DFT results

| Formula | Space group | System | Theory | Remark | Result |
|---|---|---|---|---|---|
| reaction Al(CH3CH(CH2)CH3)(CH3CH(CH3)O)* → Al(CH3CH(CH3)O)* + CH3CH(CH2)CH3* on Al-terminated Al3Ti(110) | - | - | r2SCAN+rVV10//rev-vdW-DF2 | the same calculation in rev-vdW-DF2 missed its lab check | reaction barrier measured from the adsorbed reactant 1.11 eV |
| β-Si3N4 | P63/m | vacancy of Si, charge -2, on the N site with 3 Si at 1.73 Å, atom: N with 1 N at 1.52 Å and 2 Si at 1.72 to 1.77 Å, part of the defect | HSE06 ΔSCF on r2SCAN geometries | such values missed their lab check | N 1s core-level shift with respect to the site-averaged pristine bulk value 0.21 eV |
| one additional C atom incorporated in an amorphous TiSi matrix | - | in one cell, at the most stable site, with nearby atoms Si 1.84, Ti 2.04, Ti 2.09, Ti 2.19, Ti 2.20, Ti 2.32 Å away | r2SCAN | a learned potential made the glass | QTAIM charge on C -2.25 e; partial atomic volume Ω_C (rough estimate) 4.7 Å³; largest displacement of any host atom (here Si) 0.75 Å |
| surface-bound CCCC(CF)O on aluminum-terminated θ-CuAl2(001) | - | - | rev-vdW-DF2 | this method missed its lab check; the surface itself rearranges | formation energy ΔEf with respect to gaseous CH4, H2O, HF and H2 8.36 eV |
| clean (0001) surface of ruthenium | - | reaction AlCl3 → AlCl2* + Cl* at a full inhibitor layer of aniline (bound by aniline → C6H6N* + ½ H2; 1.9 per nm²), less one molecule per cell,, surface cell area 1.57 nm² | r2SCAN+rVV10 | not checked against measurements | ETS relative to the separated reactants -2.79 eV; activation barrier from the adsorbed state 0.04 eV; ΔETS, inhibited minus uninhibited surface, each at its best site -0.17 eV; reaction energy from the separated reactants to the adsorbed products -3.21 eV |
| Si(100)-(2×1), with one NH2 and one H on each dimer, and every NH2 on the same side of the row | - | surface N atom (bonded to 2 H and Si, and to In of the adsorbate; donating an H bond to N; 0.1 Å below the adsorbate-free surface's top heavy atom) beside intact adsorbed InMe3, coverage 0.85 per nm² | r2SCAN ΔSCF on r2SCAN+rVV10 geometries | its lab check passed, but had no case like this | N 1s core-level binding energy (CLBE, from the surface's pre-adsorption vacuum level, aligned to one measured peak) 402.80 eV |
| Rh(EtCp)(cod) adsorbed on Rh(111) precovered with 1.3 (EtCp) per nm² | - | 1.57 nm² cell, cod: 1,5-cyclooctadiene | rev-vdW-DF2 | - | net Bader charge of the adsorbate 0.02 e; Δφ on adsorption -0.45 eV; top harmonic vibrational frequency of the adsorbed species 3112 cm⁻¹ |
| amorphous WO3 with 4.1 OH per nm² (a model of tungsten's native oxide) | - | reaction Ru(C6H6)(chd) → Ru(C6H6)* + chd (Ru(C6H6)(chd) = (benzene)(1,3-cyclohexadiene)ruthenium), 1.46 nm² cell | rev-vdW-DF2//r2SCAN+rVV10 | not checked against measurements; its electronic state is in doubt; may be too low, as electrons probably enter the slab's coarsely sampled conduction band; one patch of a glass that a learned potential made | reaction energy to the fully separated products, referenced to the separated reactants 0.69 eV |